Simulation summary

Ta3ReS6Se2 (space group Imm2) (+3% biaxial strain in the (010) plane) was studied in HSE06+D3(BJ), where its density of states within about 0.4 eV of the Fermi energy equals 0.306 states/eV per atom.